Calculated properties

G0W0 from r2SCAN (with r2SCAN's spin-orbit coupling added) gives Ag2BeSiS4 (space group I-4, #82) a calculated minimum direct band gap (G0W0+SOC) of 3.73 eV and a lowest direct bandgap relative to the fundamental bandgap (one-shot GW with spin-orbit interaction) of 0.13 eV.
G0W0 from r2SCAN (with r2SCAN's spin-orbit coupling added) gives AgAlGeSe4 (space group I-4, #82) a calculated minimum direct band gap (G0W0+SOC) of 2.67 eV and a lowest direct bandgap relative to the fundamental bandgap (one-shot GW with spin-orbit interaction) of 0.00 eV.
G0W0 from r2SCAN (with r2SCAN's spin-orbit coupling added) predicts that Bi2MgO4 (space group C2/m) has a calculated minimum direct band gap (G0W0+SOC) of 4.01 eV and a lowest direct bandgap relative to the fundamental bandgap (one-shot GW with spin-orbit interaction) of 0.50 eV.
G0W0 from r2SCAN (with r2SCAN's spin-orbit coupling added) predicts that Cd3BeTe4 (space group P-43m, #215) has a calculated minimum direct band gap (G0W0+SOC) of 2.12 eV and a lowest direct bandgap relative to the fundamental bandgap (one-shot GW with spin-orbit interaction) of 0.00 eV.
G0W0 from r2SCAN (with r2SCAN's spin-orbit coupling added) predicts that BeGeAs2 (space group I-42d, #122) has a calculated minimum direct band gap (G0W0+SOC) of 1.82 eV and a lowest direct bandgap relative to the fundamental bandgap (one-shot GW with spin-orbit interaction) of 0.39 eV.
G0W0 from r2SCAN (with r2SCAN's spin-orbit coupling added) predicts that Ba2ZnP2 (space group Ibam, #72) has a calculated minimum direct band gap (G0W0+SOC) of 1.55 eV and a lowest direct bandgap relative to the fundamental bandgap (one-shot GW with spin-orbit interaction) of 0.13 eV.
G0W0 from r2SCAN (with r2SCAN's spin-orbit coupling added) gives ZnS (space group P6222, #180) a calculated minimum direct band gap (G0W0+SOC) of 3.18 eV and a lowest direct bandgap relative to the fundamental bandgap (one-shot GW with spin-orbit interaction) of 0.25 eV.
G0W0 from r2SCAN (with r2SCAN's spin-orbit coupling added) gives CdBe2Se3 (space group Fdd2, #43) a calculated minimum direct band gap (G0W0+SOC) of 3.75 eV and a lowest direct bandgap relative to the fundamental bandgap (one-shot GW with spin-orbit interaction) of 0.00 eV.
G0W0 from r2SCAN gives MgAl2SiN4 (space group Pc, #7) a calculated minimum direct band gap (G0W0+SOC) of 6.23 eV and a lowest direct bandgap relative to the fundamental bandgap (one-shot GW with spin-orbit interaction) of 0.05 eV.
G0W0 from r2SCAN (with r2SCAN's spin-orbit coupling added) predicts that GaAlAsP (space group R3m, #160) has a calculated minimum direct band gap (G0W0+SOC) of 2.32 eV and a lowest direct bandgap relative to the fundamental bandgap (one-shot GW with spin-orbit interaction) of 0.23 eV.
G0W0 from r2SCAN (with r2SCAN's spin-orbit coupling added) predicts that InSnS3 (space group P-31m, #162) has a calculated minimum direct band gap (G0W0+SOC) of 1.94 eV and a lowest direct bandgap relative to the fundamental bandgap (one-shot GW with spin-orbit interaction) of 0.74 eV.
G0W0 from r2SCAN (with r2SCAN's spin-orbit coupling added) predicts that BaTi2O5 (space group C2, #5) has a calculated minimum direct band gap (G0W0+SOC) of 4.66 eV and a lowest direct bandgap relative to the fundamental bandgap (one-shot GW with spin-orbit interaction) of 0.56 eV.